Calculated properties

Formula & Space group & Functional & Average nearest-neighbor distance at the 4-coordinate Te site [Å] \\
\hline
Mg3Zn5Te8 & Pm & DFT (r2SCAN) & 2.707 \\
MgZn$_{5}$Te$_{6}$ & #8 & DFT (PBE) & 2.703 \\